DFT results

[r²SCAN] O diffusion along the Σ5 (310)[001] symmetric tilt grain boundary in bcc W (remark: this method missed its lab check): activation energy including any defect formation (along [001]) = 0.91 eV, activation energy including any defect formation (along [1-30]) = 1.48 eV, activation energy in the easiest direction minus the bulk's = 0.75 eV, activation energy in the easiest direction minus the bulk's, plus the segregation energy = -1.99 eV
[RPBE] H diffusion along the coincidence interface of Ru(0001) with Ti(0001), CSL-type match of 16:13 surface cells, in-plane rotation 13.9°, Ti strain 2.2% and 2.2% (remark: the same calculation in r2SCAN missed its lab check; an idealized interface; metastable, as the host can rebuild around the defect; the defect probably lies lower away from the interface): activation energy including any defect formation (along [2-1-10]) = 0.43 eV, activation energy including any defect formation (along [01-10]) = 0.43 eV, activation energy in the easiest direction minus the bulk's = -0.06 eV, activation energy in the easiest direction minus the bulk's, plus the segregation energy = -0.56 eV
[r²SCAN] bulk diffusion of Zr in Cu (remark: this method missed its lab check): activation energy including any defect formation = 1.56 eV
[RPBE] Zr diffusion along the Rh(111)/O-terminated α-quartz SiO2(0001) coincidence interface, domain-matched at 13:4 surface unit cells, 13.9° twist, SiO2 carrying strains of -1.5% and -1.5% (remark: the same calculation in r2SCAN missed its lab check; an idealized interface; metastable, as the host can rebuild around the defect): activation energy including any defect formation (along [-101]) = 2.95 eV, activation energy including any defect formation (along [1-21]) = 2.95 eV, activation energy in the easiest direction minus the bulk's = -0.27 eV, activation energy in the easiest direction minus the bulk's, plus the segregation energy = -3.72 eV
[RPBE] diffusive transport of nitrogen along the Σ3[1-10](112) symmetric tilt GB in rhodium (fcc) (remark: the same calculation in r2SCAN missed its lab check): activation energy including any defect formation (along [1-10]) = 0.39 eV, activation energy including any defect formation (along [11-1]) = 1.24 eV, activation energy in the easiest direction minus the bulk's = -0.74 eV, activation energy in the easiest direction minus the bulk's, plus the segregation energy = -1.39 eV
[GGA-PBEsol] C diffusion along the coincidence interface of Ru(0001) with Ta-terminated WC-type TaN(0001), matched at 16:13 surface cells, rotated by 13.9°, TaN strained by 2.2% and 2.2% (remark: the same calculation in r2SCAN missed its lab check; an idealized interface; metastable, as the host can rebuild around the defect): activation energy including any defect formation (along [2-1-10]) = 2.81 eV, activation energy including any defect formation (along [01-10]) = 2.81 eV, activation energy in the easiest direction minus the bulk's = 1.23 eV, activation energy in the easiest direction minus the bulk's, plus the segregation energy = -1.03 eV
[GGA-PBEsol] Ga diffusion along the coincidence interface of Ru(0001) with Ti-terminated TiN(111), matched at 16:13 surface cells, rotated by 13.9°, TiN strained by 0.3% and 0.3% (remark: the same calculation in r2SCAN missed its lab check; an idealized interface): activation energy including any defect formation (along [2-1-10]) = 3.83 eV, activation energy including any defect formation (along [01-10]) = 3.83 eV, activation energy in the easiest direction minus the bulk's = -1.11 eV, activation energy in the easiest direction minus the bulk's, plus the segregation energy = -1.68 eV
[r²SCAN] diffusion of Si along the coincidence interface between Rh(111) and Ti-terminated TiN(111), domain-matched at 16:13 surface unit cells, 13.9° twist, TiN carrying strains of -0.4% and -0.4% (remark: this method missed its lab check; an idealized interface): activation energy including any defect formation (along [-101]) = 2.54 eV, activation energy including any defect formation (along [1-21]) = 2.54 eV, activation energy in the easiest direction minus the bulk's = -0.31 eV, activation energy in the easiest direction minus the bulk's, plus the segregation energy = -0.28 eV
[RPBE] W diffusing along the (10-11)[1-210] STGB of hcp Ru (remark: the same calculation in r2SCAN missed its lab check): activation energy including any defect formation (along [1-210]) = 3.76 eV, activation energy including any defect formation (along [10-1-2]) = 4.28 eV, activation energy in the easiest direction minus the bulk's = -1.15 eV, activation energy in the easiest direction minus the bulk's, plus the segregation energy = -1.34 eV
[RPBE] Cl diffusion along the coincidence interface of Cu(111) with Al-terminated wurtzite AlN(0001), domain-matched at 13:9 surface unit cells, 13.9° twist, AlN carrying strains of -2.2% and -2.2% (remark: the same calculation in r2SCAN missed its lab check; an idealized interface; may depend on the cell's width): activation energy including any defect formation (along [-101]) = 1.62 eV, activation energy including any defect formation (along [1-21]) = 1.62 eV, activation energy in the easiest direction minus the bulk's = 0.38 eV, activation energy in the easiest direction minus the bulk's, plus the segregation energy = -1.37 eV
[RPBE] Ir self-diffusion along the coincidence interface of Ir(111) with Ta-terminated WC-type TaN(0001), domain-matched at 16:13 surface unit cells, 13.9° twist, TaN carrying strains of 2.7% and 2.7% (remark: the same calculation in r2SCAN missed its lab check; an idealized interface): activation energy including any defect formation (along [-101]) = 2.80 eV, activation energy including any defect formation (along [1-21]) = 2.80 eV, activation energy in the easiest direction minus the bulk's = -1.27 eV
[GGA-PBEsol] bulk diffusion of Mg in Al (remark: the same calculation in r2SCAN missed its lab check): activation energy including any defect formation = 1.33 eV